1. MgZnSSe [Pmm2]: PBEsol average volume per atom 22 A^3/atom
2. Mg3RhAl3Si2 [P-62m]: r2SCAN average volume per atom 17 A^3/atom
3. VRuCoSi3 [R3m], at 3 GPa: PBEsol average volume per atom 14 A^3/atom
4. Cs3RbAg2Bi2 [Pm]: PBEsol average volume per atom 41 A^3/atom
5. YInW2O8 [P-3m1]: r2SCAN average volume per atom 19 A^3/atom
6. Ni3Si [I4/mmm]: AM05 average volume per atom 10 A^3/atom
7. Hf2TaC2 [R-3m]: r2SCAN average volume per atom 14 A^3/atom
8. Na2LaO6I [R-3], (11-20) in-plane biaxial strain of -2%: r2SCAN+rVV10 average volume per atom 13 A^3/atom